DFT results

An O atom (bonded to 3 In at 2.09 to 2.16 Å) in a-InGaO (In:Ga = 1:1) (quenched structure 5, no defects) was studied in r2SCAN with semicore states (remark: such values missed their lab check; a learned potential made the glass), where its ¹⁷O QCC (C_Q) equals 4.67 MHz. A C atom (bonded to 2 H and O, and to O of the surface) of intact adsorbed HCHO on amorphous HfO2 with 6.7 OH per nm² (coverage 0.84 per nm²) was studied in HSE06 ΔSCF on r2SCAN+rVV10 geometries (remark: not checked against measurements; one small patch, and a learned potential made the glass; at best metastable, as a reacted form is lower; a bond of the surface opens), where its C 1s CLS (reference: C bonded to 2 H and O in HCHO gas) equals -1.46 eV.